Calculated properties

compound  space group  case  method  remark  Eb to the dislocation (Eb > 0 attractive), EF − E_VBM = 0.09 eV [eV]  Eb to the dislocation (Eb > 0 attractive), EF − E_VBM = 0.85 eV [eV]
gallium arsenide (GaAs)  F-43m, No. 216  Bi on As's site at the As core of the Frank partial of vacancy type, b = 1/3⟨111⟩, ξ = ⟨110⟩, SF plane (111), best core geometry from the search, supercell length 16.0 Å per defect along the line  r2SCAN  this method missed its lab check in Si; the clean core has a lower form, which was corrected for  1.36  0.83